Computed values

Q: What does DFT (r2SCAN) give for Mg on Ga's site next to interstitial Li in zinc-blende GaAs in F-43m (charge 0, C2v symmetry, local vibrational mode: the 5th highest of 6, shared by the defect's Mg and Li)?
A: The angle of the motion from a ⟨100⟩ direction (for the defect's Mg) is 1 degrees.